First-principles data

Crystal	Space group	Theory	Formation energy [eV/atom]
La4O5F2	R-3m	r2SCAN meta-GGA	-3.94